1. CoO8Pt3 (space group R-3m, #166): r2SCAN+rVV10 mean on site force constant (Co) 472 N/m, mean on site force constant (Pt) 707 N/m, mean on site force constant (O) 273 N/m
2. CeO6Ti2 (space group C2/c, #15): r2SCAN mean on site force constant (Ce) 204 N/m, mean on site force constant (Ti) 327 N/m, mean on site force constant (O) 187 N/m
3. Hf4O24P6Sr (space group R-3, #148): r2SCAN mean on site force constant (Sr) 82 N/m, mean on site force constant (Hf) 424 N/m, mean on site force constant (P) 1031 N/m, mean on site force constant (O) 359 N/m
4. Cs2Li2O4Si (space group P-1, #2): r2SCAN mean on site force constant (Cs) 51 N/m, mean on site force constant (Li) 81 N/m, mean on site force constant (Si) 695 N/m, mean on site force constant (O) 234 N/m